(1 1 0) TiMg surface (Pm-3m), 11.8 Å film
functional: GGA-PBE
density of states within about 0.2 eV of the Fermi level: 1.484 states/eV per atom